[PET-MAD-S 1.6 (machine-learned potential)] trigonal MgSr₂S₃ (P-3m1): single-crystal elastic constant C44 = 42.26 GPa, Poisson's ratio ν_H in the Hill approximation = 0.255, polycrystalline P-wave velocity = 5.534 km s⁻¹, transverse wave speed c_T in a polycrystalline solid = 3.175 km s⁻¹, Debye temperature from elastic wave velocities = 363.9 K
[GW (G0W0 from r2SCAN)] orthorhombic ordered Ga₀.₆Al₀.₄P (Imm2), lattice parameters set to Ga₃Al₂As₅ values: calculated minimum vertical band gap = 2.436 eV
[optPBE-vdW] trigonal Sn₃NbS₈ (P-3m1): DOS within ~0.4 eV of E_F = 0.308 states/eV per atom
[DFT (PBEsol)] WVS3Se (P3m1), +1% biaxial strain in the (0001) plane: net magnetization = 0.12 μB/atom
[DFT (PBEsol)] tetragonal CdAuNi₂ (P4/mmm), [100] axis strained by +1%, remaining dimensions unchanged: DOS within ~0.2 eV of E_F = 0.980 states/eV per atom, average band velocity magnitude at E_F = 2.873 10⁵ m/s, strain energy per atom = 0.984 meV atom⁻¹, uniaxial stress σ (positive in tension) = 2.278 GPa
[HISS] cubic Pd₂Mg (Fd-3m) (remark: doubtful): DOS within ~0.2 eV of E_F = 0.448 states/eV per atom
[DFT (r2SCAN)] monoclinic ordered TaW₀.₅Mo₀.₅C (Pm): DOS within ~0.2 eV of E_F = 0.408 states/eV per atom, direction-averaged Drude plasma frequency = 5.305 eV, orientationally averaged ρλ figure of merit = 10.88 10⁻¹⁶ Ω m²
[DFT (PBEsol)] monoclinic ordered MgTe₀.₂₅S₀.₇₅ (Cm): G_H = 15.05 GPa, VRH Young's modulus = 40.99 GPa, maximum zone-centre phonon frequency ω_max of the modelled cell = 341.3 cm^-1, alloy formation enthalpy from the P63mc parent compounds MgTe and MgS = 43.35 meV atom⁻¹, Poisson's ratio ν_H in the Hill approximation = 0.362, polycrystalline P-wave velocity = 5.101 km s⁻¹